| crystal | space group | case | method | remark | result |
|---|---|---|---|---|---|
| (101)-oriented alpha-cristobalite SiO2 with 4.9 Q3 Si-OH surface sites per nm² | - | band of the symmetric Mo-Cl stretch of Cl bonded to Mo (mixed with the skeletal bend at Mo bonded to two Cl and three O; torsion of OH bonded to Si; one mode per cell) at the reacting site after the step O-MoOCl3* + H2O → O-MoOCl2(OH)* + HCl (earlier: MoOCl4 binds at O-H and loses Cl as HCl), cell covering 1.6 square nanometres | rev-vdW-DF2 | not checked against measurements; the product may have lower forms; less sure, as it couples to atoms that were held | infrared intensity (per cell, field normal to the surface) 0.7 km/mol |
| Cl/Si0.5Ge0.5(100)-(2×1) at a coverage of one Cl on each dimer atom | - | etch step (*Si)2(*SiCl)GeCl + HCl(g) → (*Si)(*SiCl)GeCl2 + *SiH (HCl breaking the Ge-Si back bond), fourfold-coordinated Ge, initially 2.16 Å from Cl and 2.40/2.41/2.46 Å from its Si neighbors, 2.41 Å bond dissociates, 1.22 nm² simulation cell | r²SCAN+rVV10 | not checked against measurements; one random arrangement of the alloy | adsorption energy before reaction (negative if bound) -0.17 eV; reaction energy (from the separated reactants to the product) 0.27 eV |
| hexafluoroacetylacetone (enol) adsorbed on fluorinated bixbyite In2O3(111), with 3.4 bridging F per nm² | - | molecular adsorption, coverage 0.56 nm⁻² | r²SCAN+rVV10 | at best metastable, as a reacted form is lower in r2SCAN+rVV10; a bond of the surface opens | net Bader charge on the adsorbate -0.04 e; vacuum level shift on adsorption 0.24 eV |
| O4SiZr | I41/amd | phosphorus dopant on a silicon site, M_tot = 0 μ_B at q = +1, M_tot = 1 μ_B at q = 0 | r²SCAN + one-dimensional multiphonon theory with HSE06 coupling | one charge is never the lowest (negative U); from an extrapolated curve; near or past the s-wave limit, so it only shows fast capture; such values missed their lab check badly, and real capture can be far faster | direct multiphonon capture cross-section at 300 K (electron capture at charge +1) 3.7e-14 cm² |
| aqueous conversion of [Ce(H2PO4)2(H2O)6]⁺ (square antiprismatic, doublet, ligand bound by 2 phosphoryl O, protonated at phosphoryl O ×4) to [Ce(H2PO4)2(H2O)5]⁺ (capped trigonal prismatic, doublet, ligand bound by 2 phosphoryl O, protonated at phosphoryl O ×4) | - | balanced by liquid water; ligand, in any protonation state: phosphate | LC-ωPBE-D3(BJ)/SMD//B3LYP-D4 with no outer waters | not checked against measurements | standard Gibbs energy change at 25 °C 6.0 kJ/mol |
| regular Al-O bond near the interface of Al2O3 on cation-terminated In0.5Ga0.5As(001) | - | 1.3 Å into the amorphous Al2O3 from interface 1, the upper cation-terminated (001) face of In0.5Ga0.5As against Al2O3, total charge 0, reaction: among the atoms of Al-O + HCl, a step that breaks In-Cl, O-Al, Al-O and O-H and forms As-In, O-H, Al-O and Al-Cl | DFT (r2SCAN) | one path at one site in one model; an end point may not be fully relaxed; not checked against measurements | energy of the initial state relative to the neutral site alone and HCl in the gas -0.68 eV |
| the Σ57 (445)[1-10] symmetric tilt grain boundary in bcc W | - | - | LAK + Landauer transport | the same calculation in r2SCAN missed its lab check | specific resistance 1.83 fΩ m²; mean electron reflection probability 57.4 %; Landauer conductance per area 0.3128 ×10¹⁵ S/m² |
| Ge-Ge scission by HF2⁻(aq) (Ge model cluster: GeH2(GeH3)-GeH3) | - | no further explicit waters, etchant at 1 mol/L, direct path with no adduct | ωB97M-V/SMD//B3LYP-D4 | this method missed its lab check; with so few waters the barrier may be far off; ωB97M-V's barriers for Ge and SiGe are far above those from measured etch rates | Gibbs energy barrier at 25 °C (largest rise from the reactants or any minimum reached first) 131.8 kJ/mol; log10 of the Eyring rate per bond in s⁻¹ (25 °C, 1 mol/L of etchant) -10.3; log10 of the second-order Eyring rate constant per bond in L mol⁻¹ s⁻¹ (25 °C, dilute limit) -10.3 |
| atomic fluorine incorporated interstitially in tetragonal WSi2 just below its Si-terminated (112) facet | - | most favorable subsurface site in the 2.15–4.3 Å depth range for the most weakly adsorbed atom at a coverage of 9.7 F atoms per nm² (8 per supercell), the rest left on the surface | r²SCAN+rVV10 on rescaled rev-vdW-DF2 geometries | the same calculation in rev-vdW-DF2 missed its lab check on pure metals; metastable, as a structure with a displaced host atom lies lower; reference state: metastable, as a structure with another adatom moved lies lower | energy relative to F on the surface 5.15 eV |
| gaseous GaH(OH2) | - | name: aquahydridogallium | binary-encounter-Bethe (BEB) theory on G0W0 levels//ωB97X-D3(BJ) | this method missed its lab check | peak total electron-impact ionization cross section 7.05 Å² |
| hydroxyl-covered (0001) face of alpha-Al2O3 bearing 15.3 bridged OH groups per square nanometre | - | surface O atom (bonded to H and 2 Al, and to In of the adsorbate; donating 2 H bonds to O; 0.2 Å above the adsorbate-free surface's top heavy atom) beside intact adsorbed In(acac)3, areal coverage of 0.73 per square nanometer | PBEsol ΔSCF on r²SCAN+rVV10 geometries | its lab check passed, but had no case like this | core-level O 1s binding energy (from the vacuum level of the adsorbate-free surface, calibrated to one measured line) 536.07 eV; core-level O 1s binding-energy shift (relative to the substrate's own line) 1.73 eV |
| CH3C* dissociation into CH3* and C* on the Al-terminated NiAl(100) surface | - | - | rev-vdW-DF2 | - | C-C distance in the transition state (breaking bond) 2.12 Å; magnitude of the transition state's imaginary frequency (rigid slab) 473 cm-1; net Bader charge on the adsorbate in the transition state -2.48 e; zero-point correction to the forward barrier -0.09 eV |
| bare Pt(111) surface | - | surface Pt atom (bonded to 9 Pt, and to As of the adsorbate; 0.1 Å above the adsorbate-free surface's top heavy atom; one of 2 alike) beside reacted AsH3 (split into As (on Pt) and 3 × H (on Pt)), areal coverage of 0.94 per square nanometer | r²SCAN+rVV10 | other products may be lower | shortest bond length Pt-Pt 2.74 Å; longest bond length Pt-Pt 2.92 Å; bond length Pt-As (to the adsorbate) 2.37 Å |
| amorphous oxide of Ga and Zn in the atomic ratio 1:2 | - | Ga atom (bonded to 4 O; 3.45 Å from the defect) at interstitial H (charge +1; as a hydroxyl; nearest metals Ga at 2.5 Å, Zn at 2.5 Å, Zn at 2.8 Å, Ga at 3.0 Å and Zn at 3.3 Å) | DFT (r2SCAN) | such values missed their lab check; a learned potential made the glass; includes a lasting rearrangement of the glass | quadrupole coupling C_Q of ⁷¹Ga 18.3 MHz; field-gradient asymmetry η 0.48 |
| AlRu | Pm-3m | atomic nitrogen adsorbed on the (110) surface, unreconstructed vicinal (5 4 -1) surface, steps along [1-11], terrace width 10.9 Å, one N per 10.3 Å of step length, N at a step site, bound to 1 step-edge Ru | DFT (PBEsol) | - | height above the unrelaxed step edge 1.05 Å; offset from the unrelaxed step edge towards the lower terrace 0.61 Å; shortest N-Ru distance 1.75 Å |
| vapor-phase conversion of AlH(CH3)2 to Al(CH3CH(CH3)O)(CH3)2 by protonolysis with CH3CH(CH3)OH (byproduct H2) | - | - | transition-state theory with Eckart tunneling on ωB97M-V//ωB97X-D3(BJ) | this method missed its lab check on rates; overstated, as the saddle lies below the reactants | log10 of the rate constant in cm³ molecule⁻¹ s⁻¹ (100 °C, high-pressure limit) -10.8; log10 of the rate constant in cm³ molecule⁻¹ s⁻¹ (200 °C, high-pressure limit) -11.7; log10 of the rate constant in cm³ molecule⁻¹ s⁻¹ (300 °C, high-pressure limit) -12.3; log10 of the rate constant in cm³ molecule⁻¹ s⁻¹ (400 °C, high-pressure limit) -12.7 |